Computed values

r2SCAN meta-GGA gives B on C's site next to S on C's site in 4H-SiC (P63mc) (4H polytype, charge 0, C1 but nearly Cs symmetry, atom: the defect's B, with 4 Si as neighbours) a single-atom (Einstein) wavenumber (stiffest axis, with all other atoms held) of 861 cm-1, a single-atom (Einstein) wavenumber (middle axis, with all other atoms held) of 820 cm-1 and a single-atom (Einstein) wavenumber (softest axis, with all other atoms held) of 778 cm-1.

PBEsol ΔSCF on r2SCAN+rVV10 geometries predicts that a C atom (in C8H17N2Ni; bonded to H, N and 2 C; C-N 1.47 Å, C-C 1.52 to 1.53 Å) of the adsorbed product of the step O-H* + Ni(iPr-amd)2 → O-Ni(iPr-amd)* + HiPr-amd (iPr-amd = N,N'-diisopropylacetamidinato) on α-cristobalite SiO2(101) slab with single (Q3) silanols at a coverage of 4.9 nm⁻² (coverage 0.61 per nm²) (remark: its lab check passed, but had no case like this; the product may have lower forms) has a core-level C 1s binding energy (from the vacuum level of the adsorbate-free surface, calibrated to one measured line) of 291.41 eV.

r2SCAN meta-GGA gives V (Im-3m) (in tension along [100], other stresses relaxed) (remark: not checked against measurements; in r2SCAN an instability sets in before the peak) an engineering tensile strain at the peak stress of 17.5 %.

DD-r2SCAN gives yttrium at the zirconium position next to an oxygen vacancy defect in ordered Hf0.5Zr0.5O2 (Pc) (on the O site with 1 Hf + 2 Zr neighbours at a mean 2.11 Å, net spin 1 μB at charge -2 and 0 μB at charge -3) (remark: one charge is never the lowest (negative U); the pair isn't bound at some charges; such values missed their lab check) a vertical photoionization energy (electron release from charge -3) of 1.57 eV.

r2SCAN with a full core hole gives an O atom (neighbours Zn at 1.96 Å (which has 4 O), Zn at 2.02 Å (4 O), Zn at 2.08 Å (3 O), In at 2.26 Å (6 O); 2.35 Å from the defect) at an O vacancy (charge 0; the missing O was bonded to 4 Zn; nearest metals Zn at 1.6 Å, Zn at 1.6 Å, Zn at 1.7 Å, Zn at 2.1 Å and Ga at 3.5 Å) in In-Ga-Zn oxide (amorphous, 5:1:6 metal atomic ratio) (1 eV broadening, energy scale calibrated to ZnO's measured peak) (remark: such values missed their lab check; a learned potential made the glass) an onset of the O K-edge absorption (where the cross-section reaches 0.25 Mb) of 531.97 eV, a centroid of the O K-edge absorption (over 528 to 548 eV) of 538.27 eV, a peak energy of the O K-edge absorption (1st of 3 peaks) of 534.1 eV, a peak energy of the O K-edge absorption (2nd of 3 peaks) of 538.6 eV and a peak energy of the O K-edge absorption (3rd of 3 peaks) of 543.8 eV.

transition-state theory on RPBE gives Ta adatom at a close-packed Ni(100) step (remark: the same calculation in r2SCAN+rVV10 missed its lab check on barriers; the adatom is metastable, as it's lower once it enters or rearranges the surface) a rate per path of descending the step by a hop (25 °C) of 1e-20 s⁻¹, a rate per path of descending the step by a hop (100 °C) of 3.4e-14 s⁻¹, a rate per path of descending the step by a hop (250 °C) of 9e-07 s⁻¹ and a rate per path of descending the step by a hop (400 °C) of 0.012 s⁻¹.

HSE06 on r2SCAN geometries gives a Ga atom (bonded to 5 O at 1.87 to 2.09 Å) (the higher in coupling of 2 such) in amorphous Ga2O3 (defect-free, quenched sample 6) (remark: such values missed their lab check; a learned potential made the glass) a quadrupole coupling C_Q of ⁷¹Ga of 23.0 MHz.

HSE06 hybrid DFT gives lithium at the magnesium position next to scandium at the magnesium position in magnesium oxide MgO (in its lowest form at each charge) (remark: not checked against measurements) a change in formation energy at a hydrostatic volume change of -1.5% (charge 0) of 47 meV, a change in formation energy at a hydrostatic volume change of +1.5% (charge 0) of -46 meV, a change in formation energy at -2% biaxial strain in the (001) plane in the most favourable orientation (charge 0) of 74 meV, a change in formation energy at +2% biaxial strain in the (001) plane in the most favourable orientation (charge 0) of -92 meV, a change in formation energy at -1% strain under uniaxial stress along [110] in the most favourable orientation (charge 0) of 15 meV and a change in formation energy at +1% strain under uniaxial stress along [110] in the most favourable orientation (charge 0) of -22 meV.